Calculated properties

Crystal, System, Method, Remark, Strain imposed on the film's plane through the basal lattice constant (positive if tensile) [%], Strain imposed on the film's plane through lattice constant c (positive if tensile) [%]
rutile TiO2 with 1 Mg for Ti and 1 O vacancy in 8 formula units, "lowest arrangement found, (101) film clamped to the lattice of IrO2, space group P1", DFT (LDA), not checked against measurements; for one orientation of the dopants; the film keeps a shear from its dopants' order, -2.74, 6.35
rutile TiO₂ supercell (8 formula units) containing 1 oxygen vacancy and 1 Mg substituting for Ti, "lowest arrangement found, (110) film clamped to the lattice of MoO2, space group P1", DFT-PBEsol, not checked against measurements; for one orientation of the dopants; the film keeps a shear from its dopants' order, 5.12, -6.73